First-principles data

Ga7Se10 (R32), interstitial H
functional: r2SCAN+rVV10 with HSE06 band edges
(+1/−1) charge transition level above the VBM: 1.87 eV
(+1/−1) charge transition level below the CBM: 0.69 eV

GeAs2O4 (P2_1/c), As interstitial
functional: HSE06
remark: further charges may be stable
(0/−1) charge transition level above the VBM: 1.62 eV
(0/−1) charge transition level below the CBM: 2.36 eV
(−1/−3) charge transition level above the VBM: 2.83 eV
(−1/−3) charge transition level below the CBM: 1.15 eV